Computed values

Task: estimate the PET-OMAD-S (machine-learned potential) result for YAu2Al3 in P6/mmm.
Answer: volume 18.2 Å³/atom

Q: What does GGA-PBEsol give for SrLi4Sb2 in R-3m, no. 166 (shear strain of +3% between the [1-100] and [0001] directions)?
A: The energy relative to the unstrained cell is 1.260 meV/atom and the shear stress is 0.593 GPa.

Q: What does HSE give for Sr2CdAsSb in Cmc21?
A: The calculated band gap is 0.96 eV.

Task: estimate the PBE0+SOC result for ordered MgSe0.5Te0.5 in P3m1, no. 156.
Answer: lowest optical phonon at the zone centre (negative if imaginary) 50.40 cm⁻¹

Task: estimate the BEEF-vdW result for GaB2N2Sb in P3m1.
Answer: formation energy 0.20 eV/atom

Task: estimate the r²SCAN+D3(BJ) result for Mg2Cl3Br in Pmm2.
Answer: formation energy -2.02 eV/atom

Q: What does WC give for V2NbTaC3 in R3m, no. 160 (remark: doubtful: it includes the strain energy of another functional's geometry)?
A: The formation energy is -0.54 eV/atom.

Task: estimate the GGA-PBEsol result for ordered Ba0.5Ca0.5PtO3 in Amm2, no. 38.
Answer: longitudinal speed of sound in a polycrystal 5.133 km/s, transverse speed of sound in a polycrystal 2.624 km/s and elastic Debye temperature 378.1 K

Task: estimate the optB88-vdW result for Y2Mn4SnSi3 in Amm2.
Answer: volume 16.8 Å³/atom

Task: estimate the r²SCAN result for Sr2RbO6I in R-3, no. 148.
Answer: calculated band gap 3.42 eV

Task: estimate the r²SCAN+D3(BJ) result for Ga2InPSb2 in P3m1, no. 156.
Answer: density of states within about 0.2 eV of the Fermi level 0.074 states/eV per atom

Q: What does TM give for Pd2In3 in P-3m1 (-2.4% uniaxial strain along [0001])?
A: The density of states within about 0.2 eV of the Fermi level is 0.297 states/eV per atom, the energy relative to the unstrained cell is 5.896 meV/atom and the uniaxial stress, positive in tension is -3.481 GPa.

Q: What does WC give for HfTaSi2C4 in P3m1?
A: The volume is 12.7 Å³/atom.

Task: estimate the r²SCAN-L result for NbTaV in I4mm, no. 107.
Answer: volume 16.6 Å³/atom

Task: estimate the r²SCAN result for B3N2P in C222, no. 21.
Answer: volume 7.7 Å³/atom

Q: What does DFT-LDA give for BiAl2PTe4 in P2/m, no. 10?
A: The volume is 25.8 Å³/atom.

Q: What does GGA-PBEsol give for Sr2Au in Fm-3m?
A: The formation energy is -0.47 eV/atom.

Q: What does mBEEF give for LiNaS in F-43m, no. 216?
A: The electron effective mass is 0.39 m_e.

Q: What does HSE give for Ga3In3As2P4 in Pmm2, no. 25?
A: The calculated smallest direct gap is 1.352 eV and the hole mass (harmonic mean over directions) is 0.180 m_e.

Task: estimate the HSE result for ordered Al0.25Ga0.75Sb0.75As0.25 in Pm, no. 6.
Answer: hole mass (harmonic mean over directions) 0.129 m_e

Task: estimate the SCAN+rVV10 result for YAgO2 in C2/m.
Answer: electron effective mass 0.62 m_e

Task: estimate the GGA-PBEsol result for VCuPd2 in F222.
Answer: calculated band gap 0.00 eV

Task: estimate the GGA-PBEsol result for SnCu2 in P-3m1, no. 164.
Answer: density of states within about 0.2 eV of the Fermi level 0.327 states/eV per atom

Q: What does HSE give for CaSiN2 in I-42d, no. 122?
A: The calculated band gap is 5.40 eV.
In the lab, CaSiN2 (orthorhombic, Pbca) shows an optical gap of 4.16 eV (approximate value, diffuse reflection spectrum).

Q: What does MS1 give for SiSe2 in I4/mcm (remark: doubtful: it includes the strain energy of another functional's geometry)?
A: The energy relative to the I-42d structure is -18.74 meV/atom.

Q: What does PET-OMAD-S (machine-learned potential) give for ordered NaMg0.5Zn0.5Sb0.5As0.5 in Pmm2, no. 25 (remark: doubtful: the cell and its end members may not have kept one structure)?
A: The energy of mixing from Na2MgZnAs2 and Na2MgZnSb2 in the P-4m2 structure is 10.03 meV/atom.

Q: What does r²SCAN give for SnPb2MgSe4 in C2/m, no. 12?
A: The hole mass (harmonic mean over directions) is 0.208 m_e.

Q: What does r²SCAN give for PdCs2S2 in Immm, no. 71?
A: The lowest optical phonon at the zone centre (negative if imaginary) is 45.05 cm⁻¹, the mean lattice thermal conductivity at 300 K is 3.668 W/(m K) and the mean lattice thermal conductivity at 300 K with a single isotope of each element is 3.708 W/(m K).

Q: What does bond-order (force field) give for wurtzite CdSe in P6_3mc, no. 186 (uniaxially strained by +2% along [1-100], zero transverse strain)?
A: The energy relative to the unstrained cell is 2.724 meV/atom and the uniaxial stress, positive in tension is 1.569 GPa.

Task: estimate the HSE result for Ga3AgAs2Se2 in P-4m2, no. 115 (-1.2% (110) biaxial strain).
Answer: calculated smallest direct gap 0.904 eV, energy relative to the unstrained cell 1.951 meV/atom and mean in-plane stress, positive in tension -1.095 GPa

Task: estimate the SCAN+rVV10 result for Sc2Sr2O5 in P4/mmm, no. 123.
Answer: formation energy -3.52 eV/atom

Task: estimate the HSE result for PtRu3Sc2 in R-3m, no. 166.
Answer: bulk modulus 205 GPa